DFT results

Crystal; System; Theory; Co-H distance in the transition state (breaking bond) [Å]; Magnitude of the transition state's imaginary frequency (rigid slab) [cm-1]; Net Bader charge on the adsorbate in the transition state [e]; Zero-point correction to the forward barrier [eV]
CoH(PF₃)₄* dissociation to Co(PF₃)₄* and H* on the Co/Si-terminated CoSi(100) surface at a preadsorbed Cl coverage of 6.4 nm⁻²; in-plane cell area 1.56 nm²; rev-vdW-DF2; 2.46; 9; -0.44; -0.04